DFT results

Co₂Al₉ in No. 14
functional: r2SCAN meta-GGA
relative increase in electrical resistivity with temperature at 300 K: 0.40 % per K
electrical resistivity at 77 K: 2.6 μΩ cm
lowest 8 nm nanowire resistivity among the three axes at 300 K: 42 μΩ cm
electronic mean free path λ at T = 300 K weighted by contribution to the current: 10 nm
Drude relaxation time at 300 K: 18 fs
electronic contribution to the thermal conductivity at 300 K (Wiedemann–Franz law): 26 W m-1 K-1

Ba₂CoB₆O₁₂ in No. 148
functional: r²SCAN+U
percent a-axis strain at 1% volumetric strain: 0.17
per cent change in c-axis length for a unit-cell volume change of 1 per cent: 0.65

Mg₃Ti₂O₇ in No. 36, at 600 K
functional: r2SCAN meta-GGA
phonon frequency below which 50% of the heat is carried for a grain size of 100 nm: 90 cm^-1
phonon frequency below which 90% of the heat is carried for a grain size of 100 nm: 362 cm^-1

La₆MnSn₂S₁₄ in No. 143
functional: r²SCAN and PBEsol+U
remark: signs depend on the cell's orientation
piezoelectric polarisation per unit strain, e11: -0.02 C m⁻²
piezoelectric polarisation per unit strain, e14: 0.00 C m⁻²
piezoelectric polarisation per unit strain, e15: -0.09 C m⁻²
piezoelectric polarisation per unit strain, e22: 0.02 C m⁻²
piezoelectric polarisation per unit strain, e31: -0.46 C m⁻²
piezoelectric polarisation per unit strain, e33: 1.37 C m⁻²

Ge₂Te₃ in No. 162, at 300 K
functional: r²SCAN+rVV10
median mean free path of heat carriers: 31 nm
κ-weighted median phonon speed: 1.7 km s⁻¹
κ-weighted median phonon relaxation time: 17 ps

β-TaON in No. 14
functional: r2SCAN meta-GGA
mean linear expansion coefficient α at 100 K: 1.6 10⁻⁶/K
mean linear expansion coefficient α at 200 K: 3.2 10⁻⁶/K
mean linear expansion coefficient α at 300 K: 4.3 10⁻⁶/K
mean linear expansion coefficient α at 400 K: 5.0 10⁻⁶/K
mean linear expansion coefficient α at 500 K: 5.3 10⁻⁶/K
mean linear expansion coefficient α at 700 K: 5.7 10⁻⁶/K

HfAu in No. 129
functional: r2SCAN meta-GGA
square root of the per-axis mean-square displacement (MSD) of Hf at 0 K: 0.029 Å
square root of the per-axis mean-square displacement (MSD) of Au at 0 K: 0.032 Å

SrCaAg2P2 in P-3m1
functional: r2SCAN meta-GGA
low-frequency dielectric constant: 26.2